Simulation summary

Calculations on Fe4Pt2Au3 (Imm2) with PBEsol yield a net spin moment of 1.33 μB per atom.
With r2SCAN, we obtain for Co2Pt2PdNi (P4mm) (-1.5% biaxial strain in the (001) plane) a net spin moment of 1.00 μB per atom.
With LDA+SOC, we obtain for Sr2FeIr4Ge3 (P-4m2) (-1.5% uniaxial strain along [110]) a net spin moment of 0.29 μB per atom.
With PBEsol+SOC, we obtain for Al4MnPd5 (P4/mmm) (remark: not the ground state) a net spin moment of 0.43 μB per atom.
Calculations on RuCrSb2 (Pmc21) (spins up-up-down-down) with PBEsol yield a net spin moment of 0.00 μB per atom.
Calculations on CoCr2Se4 (C2/m) with vdW-DF-C09 yield a net spin moment of 0.99 μB per atom.
With HSE06, we obtain for GdSnO (P4/nmm) a net spin moment of 2.34 μB per atom.
With r²SCAN+rVV10, we obtain for MnTe2 (manganese ditelluride) (Cmce) a net spin moment of 1.06 μB per atom.
Calculations on Ba2RuFeO6 (Fm-3m) with WC yield a net spin moment of 0.63 μB per atom.
With LDA, we obtain for an isolated sheet of CuCl2 (copper dichloride) (+1.2% uniaxial strain in its plane, at right angles to a shortest lattice vector) a net spin moment of 0.00 μB per atom.
Calculations on MnBeSe2 (P-4m2) (spins parallel) with PBEsol yield a net spin moment of 1.25 μB per atom.
With WC, we obtain for CoNi4Cu2 (C2/m) a net spin moment of 0.52 μB per atom.
Calculations on rutile vanadium(IV) oxide (P42/mnm) (+0.75% uniaxial strain along [110]) with LDA yield a net spin moment of 0.32 μB per atom.
Calculations on Fe6InSb (P4/mmm) with SCAN+rVV10 yield a net spin moment of 2.00 μB per atom.
Calculations on CoNi7B4 (Amm2) (+2% uniaxial strain along [001], other dimensions held) with r2SCAN yield a net spin moment of 0.12 μB per atom.
With PBEsol, we obtain for Sr2CuF6 (Cmce) (-0.5% uniaxial strain along [100]) a net spin moment of 0.11 μB per atom.
Calculations on Nb3Co3Pt2 (Pmm2) (on the lattice of Mo3Co3Pt2) with LDA yield a net spin moment of 0.31 μB per atom.
With MS-B86bl, we obtain for FeIn4 (Im-3m) a net spin moment of 0.39 μB per atom.
Calculations on Fe6IrPdAl8 (I4/mmm) with TPSS yield a net spin moment of 0.20 μB per atom.
Calculations on Co4CO (Fdd2) with r2SCAN yield a net spin moment of 1.00 μB per atom.
Calculations on VCu3 (P63/mmc) with SOGGA11 (remark: not the ground state) yield a net spin moment of 0.42 μB per atom.
With r2SCAN, we obtain for FeMnNi3 (Imm2) (remark: doubtful: it relaxed to a cell whose proportions differ from the given one's by over 8%) a net spin moment of 1.75 μB per atom.
With LDA, we obtain for RhSeSO8 (Cm) a net spin moment of 0.09 μB per atom.
With r2SCAN, we obtain for Ba2CuF6 (I4/mmm) a net spin moment of 0.11 μB per atom.
With HSEsol, we obtain for Mn5FePt2Ni8 (P-1) a net spin moment of 1.85 μB per atom.
Calculations on Cs2CrClBr5 (I4mm) (-2.4% biaxial strain in the (001) plane) with PBEsol yield a net spin moment of 0.24 μB per atom.
With PBEsol, we obtain for Co12Ag3Pd (P-6m2) a net spin moment of 1.22 μB per atom.
Calculations on UCu2P2 (P-3m1) (+2.25% biaxial strain in the (10-10) plane) with HSE06 yield a net spin moment of 0.40 μB per atom.
Calculations on TaFe6In (P4/mmm) with WC yield a net spin moment of 1.46 μB per atom.
With PBEsol+SOC, we obtain for Fe2Ru9Cu (P4/mmm) a net spin moment of 0.10 μB per atom.
With r2SCAN, we obtain for KFeO3 (Pm-3m) (on the lattice of KOsO3) a net spin moment of 0.89 μB per atom.
With PBEsol, we obtain for Fe2Pd3Ni3 (Pmmm) (-3% biaxial strain in the (001) plane) a net spin moment of 1.13 μB per atom.